Calculated properties

DFT-PBEsol predicts that HfTa2C3 [C2/m] (remark: doubtful: it includes the strain energy of another functional's geometry) has a ΔEf of -0.87 eV per atom.
DFT-PBE gives WHfO4 [Cmmm] a ΔEf of -2.51 eV per atom.